Calculated properties

At the PBEsol level, Ba$_{2}$O$_{6}$RuSr [R$\bar{3}$] (remark: not the ground state) shows a lattice constant a of 6.060 Å, a lattice constant c of 14.33 Å, a density of 6.114 g/cm³ and a mean distance to the nearest neighbour of 2.115 Å.
According to r2SCAN, CsBrF2 [Pnnm] (+1% biaxial strain in the (010) plane) has a lattice constant a of 5.930 Å, a lattice constant b of 7.640 Å, a lattice constant c of 4.967 Å, a density of 3.701 g/cm³, a mean distance to the nearest neighbour of 2.249 Å and a shortest distance from F to its first shell of neighbours of 1.974 Å.
According to r2SCAN+D3(BJ), S$_{7}$SeSn$_{2}$Ta$_{2}$ [P3m1] has a lattice constant a of 3.530 Å, a lattice constant c of 23.92 Å, a density of 5.806 g/cm³, a mean distance to the nearest neighbour of 2.524 Å, a shortest distance from S to its first shell of neighbours of 2.487 Å and a longest distance from S to its first shell of neighbours of 2.537 Å.
According to HSE06, NbO$_{5}$V [P4/nmm] (at a pressure of 9 GPa) has a lattice constant a of 6.630 Å, a lattice constant c of 3.946 Å, a density of 4.287 g/cm³, a mean distance to the nearest neighbour of 1.703 Å, a shortest distance from Nb to its first shell of neighbours of 1.762 Å and a longest distance from Nb to its first shell of neighbours of 1.960 Å.